Simulation summary

ordered Mg0.5Zn0.5O (space group R-3m) by rev-vdW-DF2 => computed Eg 2.38 eV; vs experimental value: Mg0.5Zn0.5O (alloy): band gap = 4.5 eV (film, metastable solid solution)
Ge1 Hf1 O8 Ti2 (space group Pmm2), -1% biaxial strain in the (001) plane by r2SCAN+rVV10 => harmonic mean of the directional hole effective masses 2.235 m₀, E_strain 2.824 meV/atom, mean in-plane normal stress in the tension-positive convention -4.147 GPa
Ru1 Ti1 (space group Pm-3m), on the lattice of TiCo by DFT (PBE) (remark: without LO-TO splitting) => ω_max(Γ) 272 cm⁻¹
SrHfS3 (space group Pm-3m) by DFT (LDA) => formation enthalpy -1.84 eV atom⁻¹
S8 Sn3 Zr1 (space group R-3m), +1.5% biaxial strain in the (0001) plane, other dimensions held by DFT (PBE) => softest optical mode frequency at q = 0 (negative if unstable) -27.31 cm⁻¹
Au3 Na4 (space group Cmmm), +1% biaxial strain in the (001) plane, other dimensions held by DFT (PBEsol) => density of electronic states g(E) within roughly 0.2 eV on either side of the Fermi level 0.264 states/eV per atom, E_strain 1.107 meV/atom, mean in-plane normal stress in the tension-positive convention 0.896 GPa
Ca2 O6 Ti1 Zr1 (space group P4/mmm) by DFT (PBE) (remark: without LO-TO splitting) => ω_max(Γ) 831 cm⁻¹
ordered Ta0.5Nb0.5S4 (space group P422) by DFT (r2SCAN) => density of electronic states g(E) within roughly 0.2 eV on either side of the Fermi level 0.235 states/eV per atom